First-principles data

At the HSE06+rVV10 on r²SCAN+rVV10 geometries level, single Al atom on free-standing ML 1H-WSe2 with an in-plane Se divacancy, both vacancies in the top face at adjacent sites (remark: the same calculation in r2SCAN+rVV10 missed its lab check) shows a binding energy (at its deepest site, against the free atom, positive if bound) of 3.19 eV, an energy relative to the free atom (at the transition state for passing through) of -0.03 eV, an energy relative to an adatom on the pristine sheet (at its deepest site) of -2.15 eV and an energy relative to an adatom on the pristine sheet (at the transition state for passing through) of 1.01 eV. At the r2SCAN meta-GGA level, the substitutional Ti-Ti pair on Al sites in Al2Cu (I4/mcm, No. 140) (θ phase structure, 96-site supercell, 2.92 Å apart, on lattice sites 2.85 Å apart, sharing 2 host neighbours) (remark: not checked against measurements) shows a binding energy (positive if they attract) of 0.148 eV. At the r²SCAN+rVV10 level, single Sb atom on freestanding 1H-WS2 monolayer with two adjacent S column vacancies (four S atoms missing) (remark: this method missed its lab check) shows a binding energy (at its deepest site, against the free atom, positive if bound) of 3.15 eV, an energy relative to the free atom (at the transition state for passing through) of 0.60 eV, an energy relative to bulk Sb (at its deepest site) of -0.35 eV, an energy relative to bulk Sb (at the transition state for passing through) of 3.39 eV, an energy relative to an adatom on the pristine sheet (at its deepest site) of -2.91 eV and an energy relative to an adatom on the pristine sheet (at the transition state for passing through) of 0.84 eV. At the rev-vdW-DF2 on r²SCAN+rVV10 geometries level, one Pb atom on free-standing monolayer 1H-MoS2 with two neighbouring S vacancies in the upper face (remark: the same calculation in r2SCAN+rVV10 missed its lab check) shows a binding energy (at its deepest site, against the free atom, positive if bound) of 3.26 eV, an energy relative to the free atom (at the transition state for passing through) of 2.92 eV, an energy relative to an adatom on the pristine sheet (at its deepest site) of -2.09 eV and an energy relative to an adatom on the pristine sheet (at the transition state for passing through) of 4.08 eV. At the RPBE on r²SCAN+rVV10 geometries level, one Bi atom on free-standing monolayer 1H-WS2 with a vacancy of one W and three of its S neighbours (cut from the upper face) (remark: the same calculation in r2SCAN+rVV10 missed its lab check) shows a binding energy (at its deepest site, against the free atom, positive if bound) of 1.47 eV, an energy relative to the free atom (at the transition state for passing through) of 0.18 eV, an energy relative to an adatom on the pristine sheet (at its deepest site) of -1.55 eV and an energy relative to an adatom on the pristine sheet (at the transition state for passing through) of 0.11 eV. At the r²SCAN+rVV10 level, single Co atom on freestanding pristine monolayer WS2 in the 1H phase (remark: this method missed its lab check) shows a binding energy (at its deepest site, against the free atom, positive if bound) of 2.15 eV, an energy relative to the free atom (at the transition state for passing through) of 0.98 eV, an energy relative to bulk Co (at its deepest site) of 2.75 eV and an energy relative to bulk Co (at the transition state for passing through) of 5.88 eV. At the rev-vdW-DF2 on r²SCAN+rVV10 geometries level, one Ru atom on free-standing monolayer 1T-PtSe2 with one Se vacancy in the upper face (remark: the same calculation in r2SCAN+rVV10 missed its lab check) shows a binding energy (at its deepest site, against the free atom, positive if bound) of 5.05 eV and an energy relative to an adatom on the pristine sheet (at its deepest site) of -1.54 eV. At the rev-vdW-DF2 on r²SCAN+rVV10 geometries level, free-standing defect-free H-phase MoS2 monolayer with one Mo adatom, at 6% biaxial tensile strain (remark: the same calculation in r2SCAN+rVV10 missed its lab check) shows a binding energy (at its deepest site, against the free atom, positive if bound) of 4.61 eV. At the RPBE on rescaled r²SCAN geometries level, the Ti-C pair (Ti on Ru's site and interstitial C) in Ru (P63/mmc) (96-site supercell) (remark: not checked against measurements) shows a binding energy (of the most stable configuration found, positive if they attract) of 0.437 eV. At the HSE06+rVV10 on r²SCAN+rVV10 geometries level, one Bi atom on free-standing monolayer 1T-PtS2 with two S vacancies, one in each face and as close as they can be (remark: the same calculation in r2SCAN+rVV10 missed its lab check; may not be converged; the empty opening is metastable) shows a binding energy (at its deepest site, against the free atom, positive if bound) of 3.97 eV, an energy relative to the free atom (at the transition state for passing through) of -1.91 eV, an energy relative to an adatom on the pristine sheet (at its deepest site) of -3.08 eV and an energy relative to an adatom on the pristine sheet (at the transition state for passing through) of -1.02 eV. At the HSE06+rVV10 on r²SCAN+rVV10 geometries level, one copper atom on an unsupported 1H-phase MoS2 monolayer with one sulfur vacancy on the upper side (remark: the same calculation in r2SCAN+rVV10 missed its lab check) shows a binding energy (at its deepest site, against the free atom, positive if bound) of 3.10 eV, an energy relative to the free atom (at the transition state for passing through) of 2.01 eV, an energy relative to an adatom on the pristine sheet (at its deepest site) of -1.73 eV and an energy relative to an adatom on the pristine sheet (at the transition state for passing through) of 3.38 eV. At the rev-vdW-DF2 on r²SCAN+rVV10 geometries level, free-standing defect-free H-phase MoS2 monolayer with one Pt adatom, at 4% biaxial tensile strain (remark: the same calculation in r2SCAN+rVV10 missed its lab check) shows a binding energy (at its deepest site, against the free atom, positive if bound) of 3.36 eV and an energy relative to the free atom (at the transition state for passing through) of -1.20 eV. At the RPBE on rev-vdW-DF2 geometries level, one iron atom on an unsupported 1H-phase TaS2 monolayer with one sulfur vacancy on the upper side (remark: the same calculation in r2SCAN+rVV10 missed its lab check) shows a binding energy (at its deepest site, against the free atom, positive if bound) of 3.29 eV, an energy relative to the free atom (at the transition state for passing through) of -1.32 eV, an energy relative to an adatom on the pristine sheet (at its deepest site) of 0.26 eV and an energy relative to an adatom on the pristine sheet (at the transition state for passing through) of 2.23 eV. At the r²SCAN+rVV10 level, lone Ta atom on a substrate-free h-BN monolayer with a four-atom hole left by taking out one B and its three nearest neighbours (remark: this method missed its lab check) shows a binding energy (at its deepest site, against the free atom, positive if bound) of 4.12 eV, an energy relative to the free atom (at the transition state for passing through) of -4.11 eV, an energy relative to bulk Ta (at its deepest site) of 4.18 eV, an energy relative to bulk Ta (at the transition state for passing through) of 4.20 eV, an energy relative to an adatom on the pristine sheet (at its deepest site) of -3.32 eV and an energy relative to an adatom on the pristine sheet (at the transition state for passing through) of -3.31 eV. According to r2SCAN meta-GGA, the complex of substitutional Al_Ir with off-centre O_Ir in Ir (Fm-3m, No. 225) (108-site supercell, 2.89 Å apart, on lattice sites 2.72 Å apart, sharing 1 host neighbour, O beside 3 Ir) (remark: this method missed its lab check on indium's pairs in Cu and Ag; may include binding to the vacancy beside O) has a binding energy (positive if they attract) of 0.071 eV. According to RPBE on r²SCAN+rVV10 geometries, one silver atom on free-standing graphene with a six-atom hole (one ring) whose 6 rim atoms each carry one hydrogen atom (remark: the same calculation in r2SCAN+rVV10 missed its lab check) has a binding energy (at its deepest site, against the free atom, positive if bound) of -0.15 eV, an energy relative to the free atom (at the transition state for passing through) of 1.57 eV, an energy relative to an adatom on the pristine sheet (at its deepest site) of -0.09 eV and an energy relative to an adatom on the pristine sheet (at the transition state for passing through) of 1.33 eV. According to rev-vdW-DF2 on r²SCAN+rVV10 geometries, one Pb atom on free-standing monolayer graphene with three missing atoms forming a trivacancy (remark: the same calculation in r2SCAN+rVV10 missed its lab check) has a binding energy (at its deepest site, against the free atom, positive if bound) of 3.99 eV, an energy relative to the free atom (at the transition state for passing through) of -1.98 eV, an energy relative to an adatom on the pristine sheet (at its deepest site) of -3.52 eV and an energy relative to an adatom on the pristine sheet (at the transition state for passing through) of -1.51 eV. At the RPBE on rev-vdW-DF2 geometries level, single Ru atom on freestanding 1H-phase TaS2 monolayer with two S vacancies on opposite faces at nearest sites (remark: the same calculation in r2SCAN+rVV10 missed its lab check) shows a binding energy (at its deepest site, against the free atom, positive if bound) of 6.07 eV, an energy relative to the free atom (at the transition state for passing through) of -3.78 eV, an energy relative to an adatom on the pristine sheet (at its deepest site) of -1.97 eV and an energy relative to an adatom on the pristine sheet (at the transition state for passing through) of 0.32 eV. At the r²SCAN+rVV10 level, one Ag atom on free-standing monolayer 1H-MoS2 with two S vacancies, one in each face and as close as they can be, at 6% biaxial tension (remark: this method missed its lab check) shows a binding energy (at its deepest site, against the free atom, positive if bound) of 3.36 eV, an energy relative to the free atom (at the transition state for passing through) of -2.54 eV, an energy relative to bulk Ag (at its deepest site) of -0.20 eV, an energy relative to bulk Ag (at the transition state for passing through) of 0.62 eV, an energy relative to an adatom on the pristine sheet (at its deepest site) of -1.93 eV and an energy relative to an adatom on the pristine sheet (at the transition state for passing through) of -1.11 eV. At the RPBE on r²SCAN+rVV10 geometries level, an isolated Ni atom on suspended defect-free single-layer h-BN, strained 2% biaxially in tension (remark: the same calculation in r2SCAN+rVV10 missed its lab check) shows a binding energy (at its deepest site, against the free atom, positive if bound) of 0.56 eV and an energy relative to the free atom (at the transition state for passing through) of 4.57 eV. At the r2SCAN meta-GGA level, the Si_Cu-N_i pair in Cu (Fm-3m, No. 225) (108-site supercell, 3.30 Å apart, sharing 3 host neighbours, N beside 6 Cu) (remark: not checked against measurements) shows a binding energy (positive if they attract) of -0.122 eV. At the HSE06+rVV10 on r²SCAN+rVV10 geometries level, one Cr atom on free-standing pristine monolayer 1T-PtS2 (remark: the same calculation in r2SCAN+rVV10 missed its lab check) shows a binding energy (at its deepest site, against the free atom, positive if bound) of 2.08 eV and an energy relative to the free atom (at the transition state for passing through) of 0.42 eV. According to r²SCAN+rVV10, single Y adatom on a free-standing h-BN monolayer containing a single B vacancy (remark: this method missed its lab check) has a binding energy (at its deepest site, against the free atom, positive if bound) of 11.51 eV, an energy relative to the free atom (at the transition state for passing through) of -8.15 eV, an energy relative to bulk Y (at its deepest site) of -7.18 eV, an energy relative to bulk Y (at the transition state for passing through) of -3.81 eV, an energy relative to an adatom on the pristine sheet (at its deepest site) of -10.90 eV and an energy relative to an adatom on the pristine sheet (at the transition state for passing through) of -7.53 eV. At the r2SCAN meta-GGA level, interstitial N paired with interstitial O in Al (Fm-3m, No. 225) (108-site supercell, 2.75 Å apart, sharing 1 host neighbour, N beside 4 Al, O beside 4 Al) (remark: not checked against measurements; the interaction reaches far, so further shells and periodic images may matter) shows a binding energy (positive if they attract) of 0.374 eV. At the r²SCAN+rVV10 level, one Fe atom on free-standing monolayer 1T-SnS2 with two S vacancies, one in each face and as close as they can be (remark: this method missed its lab check; a lower state that displaces an atom of the sheet isn't counted) shows a binding energy (at its deepest site, against the free atom, positive if bound) of 4.23 eV, an energy relative to bulk Fe (at its deepest site) of 0.66 eV and an energy relative to an adatom on the pristine sheet (at its deepest site) of -0.57 eV. According to rev-vdW-DF2 on r²SCAN+rVV10 geometries, free-standing h-BN monolayer with one B vacancy, the 3 atoms bordering it swapped for O, plus one V adatom (remark: the same calculation in r2SCAN+rVV10 missed its lab check) has a binding energy (at its deepest site, against the free atom, positive if bound) of 0.83 eV, an energy relative to the free atom (at the transition state for passing through) of 0.94 eV, an energy relative to an adatom on the pristine sheet (at its deepest site) of -0.06 eV and an energy relative to an adatom on the pristine sheet (at the transition state for passing through) of 1.71 eV. At the r²SCAN+rVV10 level, one vanadium atom on an unsupported 1H-phase MoSe2 monolayer with one selenium vacancy on the upper side (remark: this method missed its lab check) shows a binding energy (at its deepest site, against the free atom, positive if bound) of 4.13 eV, an energy relative to the free atom (at the transition state for passing through) of -1.51 eV, an energy relative to bulk V (at its deepest site) of 0.78 eV, an energy relative to bulk V (at the transition state for passing through) of 3.41 eV, an energy relative to an adatom on the pristine sheet (at its deepest site) of -2.16 eV and an energy relative to an adatom on the pristine sheet (at the transition state for passing through) of 0.47 eV. According to RPBE on r²SCAN+rVV10 geometries, a single Zn atom on free-standing graphene with an O-doped divacancy (4 rim C atoms replaced by O) (remark: the same calculation in r2SCAN+rVV10 missed its lab check) has a binding energy (at its deepest site, against the free atom, positive if bound) of -0.12 eV, an energy relative to the free atom (at the transition state for passing through) of 3.97 eV, an energy relative to an adatom on the pristine sheet (at its deepest site) of 0.02 eV and an energy relative to an adatom on the pristine sheet (at the transition state for passing through) of 3.87 eV. According to r²SCAN+rVV10, single Zr atom on free-standing graphene with a C monovacancy whose 3 edge atoms are substituted by N (remark: this method missed its lab check) has a binding energy (at its deepest site, against the free atom, positive if bound) of 6.22 eV, an energy relative to the free atom (at the transition state for passing through) of -4.22 eV, an energy relative to bulk Zr (at its deepest site) of -0.27 eV, an energy relative to bulk Zr (at the transition state for passing through) of 1.73 eV, an energy relative to an adatom on the pristine sheet (at its deepest site) of -4.36 eV and an energy relative to an adatom on the pristine sheet (at the transition state for passing through) of -2.36 eV. At the r²SCAN+rVV10 level, lone gallium adatom on suspended monolayer 1H-MoS2 with one oxygen dopant replacing an S atom of the upper face (remark: this method missed its lab check) shows a binding energy (at its deepest site, against the free atom, positive if bound) of 1.88 eV, an energy relative to the free atom (at the transition state for passing through) of 3.44 eV, an energy relative to bulk Ga (at its deepest site) of 1.15 eV, an energy relative to bulk Ga (at the transition state for passing through) of 6.47 eV, an energy relative to an adatom on the pristine sheet (at its deepest site) of -0.46 eV and an energy relative to an adatom on the pristine sheet (at the transition state for passing through) of 4.85 eV. At the rev-vdW-DF2 on r²SCAN+rVV10 geometries level, individual Cs atom on free-standing graphene with a pore-6 defect (six atoms of one ring removed) and 6 N substitutionals on the rim sites (remark: the same calculation in r2SCAN+rVV10 missed its lab check) shows a binding energy (at its deepest site, against the free atom, positive if bound) of 4.25 eV, an energy relative to the free atom (at the transition state for passing through) of -3.66 eV, an energy relative to an adatom on the pristine sheet (at its deepest site) of -2.72 eV and an energy relative to an adatom on the pristine sheet (at the transition state for passing through) of -2.13 eV. According to HSE06+rVV10 on r²SCAN+rVV10 geometries, one gold atom on free-standing graphene with a six-atom hole (one ring) whose 6 rim atoms each carry one hydrogen atom (remark: the same calculation in r2SCAN+rVV10 missed its lab check) has a binding energy (at its deepest site, against the free atom, positive if bound) of 0.63 eV, an energy relative to the free atom (at the transition state for passing through) of 1.06 eV, an energy relative to an adatom on the pristine sheet (at its deepest site) of -0.32 eV and an energy relative to an adatom on the pristine sheet (at the transition state for passing through) of 1.37 eV.